Formula & Space group & System & Functional & Calculated band gap [eV] \\
\hline
NbWMo & - & (010) thin film, about 9 Å thick (on the ordered crystal's own axes), with Co for the outermost Mo & revPBE & 0.00 \\
In3Al2GaN6 & Cm & - & HSE06@PBE & 1.91 \\
CoCu$_{2}$ & - & (001) thin film, about 11 Å thick & GGA-PBEsol & 0.00 \\
TiSi$_{2}$ (titanium disilicide) & - & (010) thin film, about 10 Å thick, with Al for the outermost Si & GGA-PBEsol & 0.00 \\